Simulation summary

* NaRhBi (space group P4/nmm): r²SCAN formation energy from the elements -0.3 eV/atom
* Ag1 Br1 Cl2 Li2 (space group Cmc2₁): r²SCAN formation energy from the elements -1.5 eV/atom
* Sb1 Si1 (space group C2/m): r2SCAN+rVV10 formation energy from the elements 0.1 eV/atom
* ScCo4Al8 (space group I4/mmm): r²SCAN formation energy from the elements -0.5 eV/atom
* Ge1 In1 Ru2 (space group P4/mmm): r²SCAN formation energy from the elements -0.1 eV/atom
* Au2 Li4 Sn1 Zn1 (space group P-4m2): r²SCAN formation energy from the elements -0.5 eV/atom
* AcPaMoO6 (space group Pc): r²SCAN formation energy from the elements -3.1 eV/atom
* Bi2 K2 O1 Sc2 (space group I4/mmm): r2SCAN+rVV10 formation energy from the elements -1.4 eV/atom